Simulation summary

crystal  system  theory  remark  thermodynamic transition level ε(+2/0) relative to the valence band maximum of amorphous InGa₃Zn₂O₈ [eV]
an O vacancy near the interface of amorphous Al2O3 on amorphous InGa3Zn2O8  0.8 Å into the amorphous InGa3Zn2O8 from interface 2, at a site bonded to 1 Al + 2 Ga  HISS  one site in one model; one charge is only metastable; the glass itself may hold the carrier; a lower structure may be missing; the same calculation in HSE06 missed its lab check  4.48